Calculated properties

ordered MgSe<sub>0.5</sub>S<sub>0.5</sub> (space group R-3m, #166), F<sub>Se</sub> center, under the most favorable growth conditions for the defect
functional: r²SCAN with HSE06 band edges
formation energy at the VBM for charge state +1: -1.13 eV
formation energy at the VBM for charge state 0: 1.74 eV
formation energy at the VBM for charge state -1: 4.85 eV

alpha-GeTe (space group R3m, #160), Te<sub>Ge</sub> center
functional: r²SCAN+rVV10 with HSE06 band edges
remark: further charges may be stable
unpaired electron count at charge +2: 0.00
unpaired electron count at charge +1: 1
unpaired electron count at charge 0: 0.00

beta-Ga2O3 (space group C2/m), F on O's site next to N on O's site
functional: HSE06
remark: F_O–N_O(+4) may not be converged
complex binding energy (isolated defects minus complex) for Fermi level at the host's own trapped hole's level: -1.98 eV

InGaZnO<sub>4</sub> (space group P2/m, #10), Va<sub>Ga</sub> center, atomically ordered alloy
functional: r²SCAN
remark: the host may rearrange around v_Ga(0); v_Ga can rearrange into a lower defect
E(3-/0) - E<sub>VBM</sub>: 0.66 eV

AsP<sub>5</sub> (space group Cm, #8), S<sub>P</sub> center, Wyckoff site 2a, x = 0.26, y = 0, z = 0.14
functional: r²SCAN+rVV10 with HSE06 band edges
E(0/+) - E<sub>VBM</sub>: 0.05 eV
E<sub>CBM</sub> - E(0/+): 0.72 eV
E(-/0) - E<sub>VBM</sub>: 0.54 eV
E<sub>CBM</sub> - E(-/0): 0.24 eV

Rb<sub>2</sub>Pb<sub>4</sub>O<sub>7</sub> (010) surface (space group P-1, #2), Rb<sub>2</sub>PbO<sub>2</sub> termination above O, from the bulk band edges
functional: r²SCAN
valence band maximum below the vacuum level: 4.44 eV

ZnC<sub>6</sub>H<sub>2</sub>O<sub>4</sub>N<sub>2</sub>·2H<sub>2</sub>O (space group P-1, #2), Va<sub>O</sub> center, 2i site, fractional coordinates 0.44, 0.29, 0.13, in equilibrium with the competing phases the host would decompose into
functional: r²SCAN+rVV10 with HSE06 band edges
remark: further charges may be stable
defect formation enthalpy with the Fermi energy at midgap: 0.85 eV

A-type Y2O3 (space group P-3m1), Mg on Y's site
functional: r²SCAN with HSE06 band edges
remark: further charges may be stable
E(-/0) - E<sub>VBM</sub>: 1.01 eV
E<sub>CBM</sub> - E(-/0): 4.73 eV

Zn<sub>7</sub>P<sub>10</sub> (space group Fdd2, #43), Va<sub>P</sub> center, crystallographic site 16b, atomic coordinates (0.04, 0.44, 0.86)
functional: r²SCAN with HSE06 band edges
remark: further charges may be stable
E<sub>ZPL</sub> (electron capture, initial charge +1): 1.06 eV
reorganization energy for electron capture by the q = +1 defect: 0.71 eV
mean energy of the phonons coupled to electron capture by a center of charge +1: 18 meV
lower limit on the Huang–Rhys factor for electron capture by a center of charge +1: 39.7
classical barrier height E<sub>b</sub> for radiationless electron capture at defect charge +1: 0.04 eV

AlTaO<sub>4</sub> (space group C2/m, #12), F<sub>O</sub> center, site multiplicity 4, Wyckoff letter i, coordinates 0.14, 0, 0.03
functional: r²SCAN with HSE06 band edges
E(0/+) - E<sub>VBM</sub>: 4.82 eV
E<sub>CBM</sub> - E(0/+): 0.93 eV

ordered Ge<sub>0.4375</sub>Si<sub>0.5625</sub> (space group Pm, #6), Va<sub>Si</sub> center, Wyckoff site 1a, x = 0.13, y = 0, z = 0.12
functional: DD-RSH-CAM
remark: further charges may be stable
E(2-/-) - E<sub>VBM</sub>: 0.77 eV
E<sub>CBM</sub> - E(2-/-): 0.14 eV

orthorhombic Ni<sub>3</sub>Sb (001) surface, NiSb termination above 2 Ni
functional: r²SCAN
surface energy σ: 1.13 J/m²

SrSbF<sub>5</sub> (space group Pbcm, #57), neutral Va<sub>F</sub> center, Wyckoff position 4d at (0.08, 0.21, 0.25), in the F-rich limit
functional: r²SCAN
formation energy before geometry optimization: 5.38 eV
change in net magnetic moment: 1 μB

ordered Ga<sub>0.5</sub>Al<sub>0.5</sub>N (space group Pmc2<sub>1</sub>, #26), H<sub>i</sub> center, under the most favorable growth conditions for the defect
functional: r²SCAN with HSE06 band edges
formation energy at the VBM for charge state +1: -0.06 eV
formation energy at the VBM for charge state -1: 6.04 eV

Y<sub>2</sub>SiSe (100) surface (space group I4<sub>1</sub>/amd, #141), Y<sub>2</sub>SiSe termination above Y<sub>2</sub>SiSe
functional: r²SCAN
surface energy σ: 0.74 J/m²

CrSbS<sub>4</sub> (space group C2/m, #12)
functional: r²SCAN+rVV10
shortest Cr–S bond length: 2.41 angstrom
shortest Sb–S bond length: 2.48 angstrom

Sr<sub>3</sub>AlSb<sub>3</sub> (space group Cmce, #64), Sb<sub>Al</sub> center
functional: r²SCAN+rVV10 with HSE06 band edges
E(+/2+) - E<sub>VBM</sub>: 0.07 eV
E<sub>CBM</sub> - E(+/2+): 0.96 eV
E(0/+) - E<sub>VBM</sub>: 0.36 eV
E<sub>CBM</sub> - E(0/+): 0.67 eV
E(-/0) - E<sub>VBM</sub>: 0.89 eV
E<sub>CBM</sub> - E(-/0): 0.13 eV

diamond cubic Si, Fe<sub>i</sub> center
functional: r²SCAN
E(0/+) - E<sub>VBM</sub>: 0.14 eV
measured: Si (Fd-3m): defect level above the valence band = 0.385 eV (for Fe, donor 0/+, interstitial)

LaRhSi<sub>3</sub> (101) surface (space group I4mm, #107), La termination above Si and, on the other side, Si termination above Si and Rh
functional: r²SCAN
avg. surface energy γ<sub>s</sub>: 1.44 J/m²
isotropic part of the mean tensile surface stress: 1.5 N/m

zinc-blende InP (space group F-43m), In vacancy
functional: r²SCAN
remark: v_In(0) can rearrange into a lower defect; the host may rearrange around v_In(0); v_In can rearrange into a lower defect
E(-/0) - E<sub>VBM</sub>: 0.32 eV

CaReO4Cl·2H2O (space group Cmcm), (110) surface, ending in O over Cl, from the bulk band edges
functional: HSE06
electron affinity χ: 3.87 eV

wurtzite AlN (space group P63mc), B on Al's site next to C on N's site
functional: HSE06
remark: B_Al–C_N(+5) has rearranged away from the named sites; B_Al–C_N(+5) may not be converged
total magnetization for charge state q = +5: 0 μB

rhombohedral SbI<sub>3</sub> (space group R-3, #148), Se<sub>I</sub> center
functional: r²SCAN+rVV10 with HSE06 band edges
remark: further charges may be stable
E(-/2+) - E<sub>VBM</sub>: 0.19 eV
E<sub>CBM</sub> - E(-/2+): 2.42 eV

m-HfO<sub>2</sub>, W<sub>Hf</sub>-O<sub>i</sub> pair
functional: PBE0
remark: the host may rearrange around W_Hf–O_i(-3); the host may rearrange around W_Hf–O_i(-4)
E(4-/3-) - E<sub>VBM</sub>: 6.04 eV

Ba<sub>2</sub>Zn (001) surface (space group I4/mmm, #139), Ba termination above Zn
functional: r²SCAN+rVV10
work function φ: 2.67 eV

2H-WS2 (space group P63/mmc), Re on W's site next to a vacancy of W
functional: HSE06
remark: shallow levels aren't counted
most positive stable charge state: 0 e

beta-Sr2SiO4 (space group P21/c), La on Sr's site, site 4e at 0.31 0.16 0.08, in the growth that favours it most
functional: r²SCAN with HSE06 band edges
remark: further charges may be stable
defect formation enthalpy with the Fermi energy at midgap: -0.64 eV

B1 YBi, neutral Va<sub>Y</sub> center, Y-rich growth conditions
functional: r²SCAN+rVV10
defect formation energy: 4.35 eV

Eu(ClO<sub>4</sub>)<sub>3</sub> (11-20) surface (space group P6<sub>3</sub>/m, #176), O termination above 2 O, half a plane of Cl<sub>2</sub>O<sub>2</sub>, 2 O, Cl, 2 O and Cl, from the bulk band edges
functional: r²SCAN
electron affinity χ: 8.75 eV

TaVO5 (space group P21/c), interstitial Ta, in the growth that favours it most
functional: r²SCAN with HSE06 band edges
remark: further charges may be stable
formation energy at the VBM for charge state +5: -10.82 eV
formation energy at the VBM for charge state +4: -8.16 eV

Li2CaGeO4 (space group I-42m), Ca vacancy
functional: r²SCAN with HSE06 band edges
emission FWHM at 300 K for electron capture in charge state -1: 0.72 eV

rutile SnO<sub>2</sub>, In<sub>Sn</sub>-In<sub>Sn</sub> pair
functional: r²SCAN
complex binding energy (isolated defects minus complex) for (In<sub>Sn</sub>–In<sub>Sn</sub>)<sup>2-</sup> formed from In<sub>Sn</sub><sup>-</sup> + In<sub>Sn</sub><sup>-</sup>: -0.39 eV